Simulation summary

When sulfur replacing oxygen (site 3 of 3) in huntite-type LaFe₃B₄O₁₂ (4.17% S) is calculated with PBEsol+DMFT (remark: not the ground state), the long-time d-shell moment in the paramagnet (maximum over sites) is 4.751 Bohr magnetons and the largest instantaneous d-shell magnetic moment is 4.774 Bohr magnetons.

We ran PBEsol on titanite-type CaAlSiO₄F and found that its me* is 0.47 mₑ.

When a (0001)-oriented Ni₃Ge₂ surface in R3̄m, no. 166 (6.1 Å film) is calculated with PET-OMat-S (machine-learned potential), the surface energy γ is 1.23 J/m2.

When MoPd₃ in R3̄m, no. 166 is calculated with MEAM (force field), the volume is 14.9 A^3/atom.

When Nb₂Pt₂Ag₃Pd₅ in Cm, no. 8 is calculated with HSEsol, the volume is 15.3 A^3/atom.

When the (010) surface of CrAu8Ag2 in P-1 (9.8 Å film) is calculated with HISS (remark: not the ground state), the spin polarization around the Fermi energy is 9.12 % and the largest local spin magnetic moment μ_spin is 4.210 Bohr magnetons.

We ran HSE06 on the (010) surface of Ca2ScSbO6 in P21/c (8.5 Å film) and found that its theoretical min. direct gap is 3.947 eV.

We ran PET-OMAD-S (machine-learned potential) on a (110)-oriented YSc₂Cu surface in Cmcm, no. 63 (8.5 Å film) and found that its surface energy γ is 1.33 J/m2.

When ZrAu₅Ag₂ in I4/mmm, no. 139 is calculated with SevenNet-l3i5 (machine-learned potential), the volume is 18.5 A^3/atom.

When GdPtSi in I4₁md, no. 109 is calculated with PBEsol, the lattice parameter along the a axis is 4.091 Å, the lattice parameter c is 14.30 Å, the mass density is 10.56 g/cc, the average nearest-neighbour interatomic distance is 2.615 Å and the minimum nearest-neighbour distance is 2.368 Å.

When the (010) surface of SrTaF7 in P21/m (10.8 Å film) is calculated with r2SCAN, the electron affinity (EA) is 3.70 eV.

We ran PET-OMat-S (machine-learned potential) on carbon replacing nitrogen in antiperovskite Co₃CuN (1 in 8) and found that its substitution energy E_sub is 0.60 eV.

We ran HSE03 on In substituting for Mn (12-fold site) in antiperovskite Mn4N in Pm-3m (1 in 32) and found that its density of electronic states g(E) within roughly 0.4 eV on either side of the Fermi level is 0.520 states/eV per atom, its spin polarization around the Fermi energy is -78.04 %, its total spin magnetic moment of the cell is 118.3 Bohr magnetons and its largest local spin magnetic moment μ_spin is 4.236 Bohr magnetons.

When Zr₈Ni₁₅PdSb₈ in P3m1, no. 156 is calculated with r²SCAN+rVV10, the density of electronic states g(E) within roughly 0.4 eV on either side of the Fermi level is 0.586 states/eV per atom.

We ran HSE06 on a (100) film of CaAu₂In₂ (about 9 Å thick (on the ordered crystal's own axes), with Si for the outermost In) and found that its E_vac − EF is 3.65 eV.

When a (110)-oriented Ca₄Mg surface in I4/m, no. 87 (13.6 Å film) is calculated with r2SCAN, the surface energy γ is 0.54 J/m2.

When a neutral indium-site vacancy (site 2 of 2) in AgCuIn₄ in Fmmm, no. 69 (24-atom cell, from the pure elements) is calculated with HSE06 (remark: doubtful: it includes the strain energy of another functional's geometry), the defect formation enthalpy ΔHf is 0.80 eV.

We ran HISS on FrAsTeO6 in P312 and found that its theoretical widest DOS gap near the Fermi level EF is 5.850 eV and its theoretical HOMO-LUMO energy gap ΔEHL is 5.850 eV.

When Sc₆Ru₅Sn in Immm, no. 71 is calculated with PBEsol, the density of electronic states g(E) within roughly 0.4 eV on either side of the Fermi level is 0.435 states/eV per atom, the G_VRH is 62.39 GPa, the isotropic Young's modulus in the Voigt–Reuss–Hill (VRH) scheme is 163.5 GPa, the Poisson's ratio (Voigt–Reuss–Hill average) is 0.310, the aggregate compressional wave velocity VP is 5.533 km/s and the aggregate shear-wave velocity VS is 2.902 km/s.

When nickel replacing rhodium (14-fold site) in Mg₅Rh₄Bi in P4/mmm, no. 123 (1 in 16) is calculated with r2SCAN, the lattice parameter along the a axis is 3.187 Å, the lattice parameter c is 16.58 Å, the ⟨d⟩ from the doped site to its 14 NNs is 2.875 Å and the volume change per atom is -0.206 %.

When Cs₂LiCrI₆ in P3̄m1, no. 164 is calculated with DD-r²SCANH, the theoretical widest DOS gap near the Fermi level EF is 2.591 eV, the theoretical HOMO-LUMO energy gap ΔEHL is 2.591 eV and the largest local spin magnetic moment μ_spin is 3.355 Bohr magnetons.

When a neutral aluminum-site vacancy (next to 4 Ag and 8 Al) in Ag₃Al₅ in P2/m, no. 10 (32-atom cell, Ag-rich) is calculated with HSE06 (remark: doubtful: it includes the strain energy of another functional's geometry), the defect formation enthalpy ΔHf is 0.64 eV.

When lead replacing indium in Ti₅In₃ in P6₃/mcm, no. 193 (1 in 12) is calculated with r2SCAN, the density of electronic states g(E) within roughly 0.4 eV on either side of the Fermi level is 1.032 states/eV per atom.

When a (001)-oriented WSTe surface in F4̄3m, no. 216 (15.2 Å film) is calculated with r2SCAN, the density of electronic states g(E) within roughly 0.2 eV on either side of the Fermi level is 0.667 states/eV per atom.